First-principles data

Formula  Space group  Case  Method  Remark  Result
ThPr  R-3m  (0001) facet  RPBE  -  adsorption energy of H by RPBE -0.60 eV; adsorption energy of O by RPBE -2.14 eV; adsorption energy of H less that of O by RPBE 1.54 eV
Ti3SnO8  P2/m  -  RPBE  -  adsorption energy of H by RPBE 0.07 eV
Nb4PTe4  Pbam  (210) surface, slab: large  RPBE  -  adsorption energy of H by RPBE 0.71 eV; adsorption energy of N by RPBE 1.33 eV; adsorption energy of H less that of N by RPBE -0.62 eV
GaNi2Mg3  Fd-3m  (111) facet  RPBE  -  adsorption energy of H by RPBE -0.36 eV
V2Pt3  I4/mmm  (001) surface  RPBE  -  adsorption energy of H by RPBE 0.07 eV; adsorption energy of S by RPBE -0.887 eV; adsorption energy of H less that of S by RPBE 0.96 eV
Pd4Hf3As4  Immm  (121) facet, slab: large  RPBE  -  adsorption energy of H by RPBE -0.015 eV
Fe8Ni  I4/mmm  (110) surface  RPBE  -  adsorption energy of H by RPBE -0.57 eV; adsorption energy of OH by RPBE -0.64 eV; adsorption energy of H less that of OH by RPBE 0.07 eV
CoSr2N2  I4/mmm  (110) facet  RPBE  -  adsorption energy of H by RPBE -0.82 eV
Ga2Pd2Mg7  C2/m  (001) facet  RPBE  relaxed again into space group P-3m1  adsorption energy of H by RPBE -0.01 eV
FeB-type hafnium monosilicide  -  (210) facet  RPBE  -  adsorption energy of H by RPBE -0.047 eV
CuHf3Si3  C2/m  -  RPBE  −0.65 eV on another face  adsorption energy of H by RPBE -0.352 eV
TaHf4N4  I4/m  (001) facet  RPBE  -  adsorption energy of H by RPBE -0.335 eV
KPtAs  P213  (110) surface  RPBE  -  adsorption energy of H by RPBE -0.13 eV; adsorption energy of CO by RPBE -1.10 eV; adsorption energy of H less that of CO by RPBE 0.97 eV
Nb21S8  I4/m  (110) facet  RPBE  -  adsorption energy of H by RPBE -1.15 eV
SnK2S2  P2_1/c  (100) facet  RPBE  relaxed again to an a axis 11% longer than its try's  adsorption energy of H by RPBE 1.08 eV
Au5Pd7  C2/m  (001) facet, slab: large  RPBE  -  adsorption energy of H by RPBE -0.51 eV; adsorption energy of OOH by RPBE 3.972 eV; adsorption energy of H less that of OOH by RPBE -4.48 eV